Computed values

Bi2 Br1 Dy1 O4 in P4/mmm, at 300 K
functional: r²SCAN
median speed (heat carriers along the worst direction): 1.5 km/s
median lifetime (heat carriers along the worst direction): 47 ps

Cr2 Mg1 S4 in Fd-3m, at 300 K
functional: r²SCAN
frequency below which heat is carried (50%): 66 cm-1
frequency below which heat is carried (90%): 164 cm-1

Fe2P-type Pt₂Ge in P-62m, free holes
functional: r2SCAN + spin-orbit coupling
remark: The undoped crystal's own electrons and holes change the coefficient by 10 μV/K or more up to 10²¹ per cm³ at 300 K, up to 10²¹ at 600 K and up to 10²¹ at 900 K, and the second set's often at heavier doping and lower temperature too. Those values hang on the overlap, and on giving electrons and holes the same relaxation time. HSE06 gives these bands no gap
Seebeck coefficient at 900 K (doping 1e+18 per cm³): 8 μV/K
Seebeck coefficient at 900 K (doping 1e+19 per cm³): 8 μV/K
Seebeck coefficient at 900 K (doping 1e+20 per cm³): 8 μV/K
Seebeck coefficient at 900 K (doping 1e+21 per cm³): 8 μV/K

Fe1 Ge1 Ta1 in Pnma
functional: r²SCAN
rms displacement along one axis at 298 K (Ta): 0.064 Å
rms displacement along one axis at 298 K (Fe): 0.072 Å
rms displacement along one axis at 298 K (Ge): 0.066 Å